DFT results

Formula, Case, Theory, Remark, Ground-state Bader charge of Ge [e], "Final-state Bader charge of Ge, including the core-hole charge [e]"
"Ge(100)-p(2×2) (clean, buckled dimers)", "surface Ge atom (bonded to H and 3 Ge; 0.4 Å below the adsorbate-free surface's top heavy atom) beside reacted HBr (split into Br (on Ge) and H (on Ge)), adsorption density 0.78 nm⁻²", r²SCAN on r²SCAN+rVV10 geometries, other products may be lower, 0.33, 0.02